AuAlTe2 [Ibam, #72] was studied in r2SCAN and r2SCAN+rVV10, where its max. polar LO freq. equals 327 1/cm.
AlSiO3 [P-31m] was studied in r2SCAN, where its max. polar LO freq. equals 997 1/cm.
Within r2SCAN and r2SCAN+rVV10, CdC2O4·3H2O [P-1, #2] is found to have a max. polar LO freq. of 3674 1/cm.
Na2In2SiS6 [Cc] was studied in r2SCAN, where its max. polar LO freq. equals 556 1/cm.